Compound  Space group  System  Functional  Remark  Static dielectric constant ε_0  lab value
Cu2B2S3Se  C2, no. 5  -  PBEsol  -  10.1  -
BaCu2SiSe2Te2  C2, no. 5  -  PBEsol  doubtful  13.3  -
Pb2Sb2O4BrCl  Amm2, no. 38  -0.8% strain applied along the [001] axis  r2SCAN  -  27.2  -
NaLiBe2As2  P-3m1, no. 164  -  PBEsol  -  15.7  -
KNaPH  P3m1, no. 156  -  r2SCAN  -  11.3  -
RbBeBr3  Cmc2_1, no. 36  -  r2SCAN  -  5.8  -
LiAgO2  C2/c, no. 15  -  PBEsol  -  13.5  -
silicon(IV) oxide  P2_1, no. 4  P = 4 GPa  r2SCAN  -  4.2  SiO2 (amorphous, vitreous silica) at ambient pressure: static permittivity = 3.8 (293 K)
ceria (ceric oxide)  -  +3% [001]/[110] shear strain  r²SCAN+D3(BJ)  -  27.6  unstrained CeO2 (cubic, Fm-3m): static permittivity = 26
BaZnPt2O6  Amm2, no. 38  -  PBEsol  doubtful  15.0  -
LiLa2AuO2Se2  P-4m2, no. 115  -  PBEsol  doubtful  21.8  -
MgTiRhTl  F-43m, no. 216  -  PBEsol  doubtful  44.5  -
Li3VSe4  P-43m, no. 215  -  PBEsol  -  4.6  -
Sn2TaNbO7  Cm, no. 8  +1% strain applied along the [001] axis  r2SCAN  -  31.8  -
Ba2ZnWO6  Fm-3m  -  r2SCAN  doubtful: two programs disagree under PBEsol  31.9  static permittivity = 28.1 (ceramic, at 8 GHz, sintered at 1340 C)
Cs2Li2Cd2Te3Se  C2, no. 5  -  r²SCAN+D3(BJ)-ATM  -  9.7  -
CaWS4  I4_1/a, no. 88  -  r2SCAN  doubtful  20.2  -
germanium disulphide  Fdd2, no. 43  +3% [001]/[010] shear strain  PBEsol  -  7.0  -
NaLi3ZrSe4  P-43m, no. 215  -  PBEsol  -  6.3  -
Ba2PtH4  I4/mmm, no. 139  -  PBEsol  -  15.0  -
Li2RhO2F  P-3m1, no. 164  -  r²SCAN+D3(BJ)  -  15.4  -
K2InBiI5Br  P1, no. 1  -  PBEsol  doubtful  16.4  -
MgZn4S3Se2  R3m, no. 160  -  r2SCAN  -  8.4  -
KAsF4  C2  +1.5% biaxial strain in the (001) plane  r2SCAN  -  6.2  -
ferroelectric lithium metatantalate  R3c, no. 161  biaxial ε_∥ = +1.6%, (10-10) plane  PBEsol  doubtful: two programs disagree under PBEsol  41.2  unstrained LiTaO3 (R3c): static permittivity = 43 (298 K)
calcium fluorotitanate  Fm-3m, no. 225  +2% uniaxial deformation along [110], cell otherwise fixed  r2SCAN  -  6.1  -
Li2O  Fm-3m  +2.4% biaxial strain in the (110) plane  AM05  -  8.3  unstrained Li2O (Fm-3m): static permittivity = 6 (at 7-15 GHz, before irradiation, microwave cavity perturbation)
CdLiVO4  Cmcm, no. 63  P = 5 GPa  PBEsol  -  9.4  -
Mg2SiGeO6  C2/m  -  PBEsol  -  17.0  -
LiAgZnBr4  I-4, no. 82  -  PBEsol  -  5.8  -
scandium sesquioxide  C2/m, no. 12  at the lattice parameters of Ga2O3  PBEsol  doubtful: a control may not isolate what it is meant to, or may not be quite as described  15.0  unstrained Sc2O3 (bixbyite, Ia-3): static permittivity = 14
orthorhombic ZnSiN2  Pna21  -  r²SCAN+D3(BJ)  -  9.2  -